In experiments on bulk TiSi (Pnma), the band gap is 0 eV (metallic, no gap). PBEsol predicts that a (010)-oriented FeB-type TiSi surface (7.3 Å thick) has a computed band gap of 0.00 eV.

PBEsol predicts that Al at the Sn position (site 2 of 2) in Sn$_{2}$PbC$_{3}$ (space group P3m1, trigonal) (1 of 8 replaced) (remark: doubtful) has a net spin moment of the cell of 0.168 μB and a largest spin moment on one atom of 0.008 μB.

PBE predicts that Hg at the Cd position in NaTl-type CdLi (Hg doping level: 6.25%) has a density of states within about 0.4 eV of the Fermi level of 0.334 states/eV per atom.

rVV10 predicts that Cl at the S position (site 3 of 3) in ordered W$_{0.25}$Mo$_{0.75}$S$_{0.75}$Te$_{1.25}$ (space group P1, triclinic) (1 of 6 replaced) (remark: doubtful: it relaxed to a cell whose proportions differ from the given one's by over 8%) has a substitution energy of 0.91 eV.

PBEsol gives a neutral vacancy on the Cu sublattice (site 2 of 2) in SnZnCu$_{2}$S$_{4}$ (space group I$\bar{4}$, tetragonal) (cell size N$_{atoms}$ = 32) a mean outward shift of the defect site's first shell of neighbours of -0.074 Å and a largest shift of a host atom of 0.082 Å.

PBEsol predicts that the (100) surface of GeSiO4 (space group C2/m) (13.1 Å film) has an ionization potential of 6.40 eV.

HSE06@PBE predicts that a sheet of In2SeS (space group R3m) (4 layers) has a computed smallest direct gap of 1.347 eV.

PBEsol gives Na4SeSO8 (space group F222) a transverse speed of sound in a polycrystal of 2.679 km/s and an elastic Debye temperature of 374.6 K.